When orthorhombic Rb2AuBr (No. 63) is calculated with DFT-PBEsol (remark: without LO-TO splitting), the highest Γ-point phonon frequency is 110 cm⁻¹.

When tetragonal AgPt5 (No. 123) is calculated with DFT-r2SCAN, the electronic DOS in a window of about ±0.2 eV centered on the Fermi energy is 1.335 states/eV per atom, the free-carrier plasma energy averaged over all directions is 6.084 eV, the ab-plane unscreened plasma frequency is 6.783 eV, the intraband plasma frequency ωp (E ∥ c) is 4.361 eV, the direction-averaged ρλ is 6.614 10⁻¹⁶ Ω m² and the basal-plane ρλ is 5.172 10⁻¹⁶ Ω m².

When Ta2NbW3C4 (Pm) is calculated with DFT-r2SCAN, the ΔEf is -0.4 eV/atom.

We ran DFT-r2SCAN on tetragonal Na2BaSrSb2 (No. 115) and found that its harmonic mean of the directional hole effective masses is 1.112 m_e.

When Cu2CdGeSSe3 (Cm) is calculated with DFT-PBEsol, the volume per atom is 22 Å^3/atom.

When CaMgGe3 (Pmn21) is calculated with DFT-r2SCAN, the ΔEf is -0.2 eV/atom.

We ran DFT-PBEsol on trigonal CsCdTlCl6 (No. 149) (under biaxial strain of -0.75% in the (0001) plane) and found that its lowest zone-center optical phonon frequency (negative if imaginary) is 42.17 cm⁻¹, its direction-averaged optical dielectric constant is 2.988 and its n_avg (long-wavelength limit, mean over directions) is 1.728.

We ran HSE06+D3(BJ) on trigonal Cr2S3Se (No. 156) (under 4 GPa pressure) and found that its calculated lowest direct bandgap is 0.932 eV.

We ran DFT (LDA) on ScPt2Si2 (I4/mmm) and found that its electronic DOS in a window of about ±0.2 eV centered on the Fermi energy is 0.622 states/eV per atom.

When tetragonal HfTiAg2 (No. 99) is calculated with DFT-PBEsol, the K0 is 132 GPa.

We ran DFT-r2SCAN on orthorhombic K3H2F (No. 71) (under 3 GPa pressure) and found that its volume per atom is 19 Å^3/atom.

When orthorhombic Sr2AuSb (No. 38) is calculated with TPSS, the ΔEf is -0.9 eV/atom.

We ran PET-OMAD-S (machine-learned potential) on cubic Ba2RuH6 (No. 225) and found that its volume per atom is 14 Å^3/atom.

When K2MgCdAs2 (P-4m2) is calculated with r²SCANh, the calculated lowest direct bandgap is 1.498 eV.

When cubic Nb6VPt (No. 200) is calculated with DFT-r2SCAN (remark: doubtful), the resistivity ρ at 300 K is 99 μΩ·cm.

We ran PBEsol+D3 on trigonal GaAl2P3 (No. 157) and found that its calculated lowest direct bandgap is 1.856 eV.

When monoclinic Ba3Zn2Sb4 (No. 12) is calculated with DFT-HSE06, the isotropic shear modulus μ (Hill approximation) is 20.53 GPa, the VRH Young's modulus is 51.37 GPa, the Hill-averaged Poisson ratio is 0.251, the polycrystalline P-wave velocity is 3.310 km s⁻¹, the polycrystalline shear wave velocity is 1.909 km s⁻¹ and the θD^el is 195.3 K.

When cubic YCu2Sn (No. 225) is calculated with DFT-PBEsol, the volume per atom is 17 Å^3/atom.

Experimentally, unstrained CV2 (Mo2C type, P-3m1) has a density of 5.75 g/cm³ (x-ray). Experimentally, unstrained CV2 (Mo2C type, pseudohexagonal, P-3m1) has a = 2.906, c = 4.597 Å. We ran DFT-r2SCAN on trigonal CV2 (No. 164) (+3% [0001] uniaxial strain) and found that its lattice constant a is 2.863 angstrom, its unit cell dimension c is 4.637 angstrom, its density is 5.746 g cm⁻³, its mean nearest-neighbour distance is 2.024 angstrom, its shortest V–X distance (X in the first shell) is 2.024 angstrom and its maximum distance from V to its first-shell neighbors is 2.024 angstrom.

When tetragonal IrPtNiAl3 (No. 99) is calculated with DFT (LDA) (remark: doubtful: it includes the strain energy of another functional's geometry), the ΔEf is -0.8 eV/atom.

We ran revPBE0 on InAl6P6As (R3m) and found that its calculated band gap is 2.6 eV.

We ran vdW-DF-cx on MoFe5 (C2/m) (on the lattice of MoCr5) and found that its net magnetization is 1.7 μB per atom.

When monoclinic Li2TeIBr5 (No. 8) is calculated with r²SCAN+D3(BJ) (remark: doubtful), the CBM effective mass is 0.54 m_e.

Experiment gives AuAl (monoclinic B31, P21/m) a band gap of 0 eV (metallic, no gap). We ran r²SCAN+D3(BJ) on tetragonal AuAl (No. 129) and found that its calculated band gap is 0.0 eV.